Simulation summary

compound & symmetry & case & functional & remark & result \\
\hline
NaLiS2 & P63/mmc & - & DFT (LDA) & - & electron effective mass 0.95 electron masses \\
InAl3P2As2 & Pm & +2.4% biaxial strain in the (001) plane & PBE+D3(BJ) & - & volume 24 Å³ per atom \\
AlIn & P4/mmm & +4.5% uniaxial strain along [001] & PET-OMat-S (machine-learned potential) & doubtful: it relaxed to a cell whose proportions differ from the given one's by over 8% & volume 22 Å³ per atom \\
CdZn3SSe3 & R3m & -2% uniaxial strain along [1-100] & DFT-r2SCAN & - & calculated band gap 1.6 eV \\